DFT results

According to HSE06 on r²SCAN geometries, a Zn atom (bonded to 4 O; 2.95 Å from the defect) at an O vacancy (charge 0; the missing O was bonded to 1 Ga and 2 Zn; nearest metals Ga at 1.6 Å, Zn at 1.7 Å, Zn at 2.1 Å, Zn at 2.9 Å and Ga at 3.0 Å) in amorphous InGaZnO4 of low density (5.24 g/cm³) (remark: such values missed their lab check; a learned potential made the glass; includes a lasting rearrangement of the glass) has a ⁶⁷Zn C_Q of -16.3 MHz.